HSE06@PBE run on cristobalite-type boron phosphate [I4̄], +1.6% (001) biaxial strain finished: calculated minimum vertical band gap = 9.468 eV
PBE0@PBE run on trigonal BeZn₃S₄ [P3m1] finished: calculated minimum vertical band gap = 4.563 eV
GW (G₀W₀@PBE) run on hexagonal lead bromide [P6₃mc] finished: calculated minimum vertical band gap = 3.706 eV [experiment: PbBr2 (Pnma): band gap = 4.23 eV (from exciton spectrum)]
B3LYP+D3(BJ) run on rhombohedral ScGaO₃ [R32] finished: calculated minimum vertical band gap = 5.789 eV
GGA-PBEsol run on orthorhombic ordered Sn₀.₅Si₀.₅O₂ [Cmmm], +2% (001) biaxial strain finished: calculated minimum vertical band gap = 1.770 eV
LDA (VWN) run on β-Si3N4 [P63/m] finished: calculated minimum vertical band gap = 4.288 eV [experiment: Si3N4 (c (cubic), Fd-3m): band gap = 4.8 eV]
PBE0 run on RbTlF4 [P4/mbm] finished: calculated minimum vertical band gap = 5.219 eV
GGA-PBEsol run on monoclinic ordered PbSe₀.₈₇₅Te₀.₁₂₅ [C2/m], -1% (100) biaxial strain finished: calculated minimum vertical band gap = 0.199 eV
HSE run on rhombohedral rhodium(III) oxide [R3̄c], +2% (0001) biaxial strain finished: calculated minimum vertical band gap = 2.548 eV [experiment: unstrained Rh2O3 (III, Pbca): band gap = 1.2 eV]
HSE run on trigonal Ga₂ScB₃N₆ [P3m1] finished: calculated minimum vertical band gap = 3.683 eV
HSE run on rhombohedral CePbAl₂O₆ [R32], -1.2% (0001) biaxial strain finished: calculated minimum vertical band gap = 1.247 eV
HSE06@PBE run on Bi₅SbS₉, 2D form finished: calculated minimum vertical band gap = 1.703 eV